{"formula": "O-covered InP(110) at a coverage of 8.2 O atoms/nm², starting from the clean surface", "case": "surface unit cell of 1.47 nm²", "xc": "r²SCAN+rVV10", "remark": "a rebuilt layer, which a real surface needn't reach; from a provisional projection", "pre-modification mean ICOHP of the back bonds to P that survive, at surface In that becomes bonded to 1 added O [eV]": -4.61, "final-state average ICOHP of the unbroken back bonds to P of surface In atoms having 1 added O neighbors [eV]": -4.62}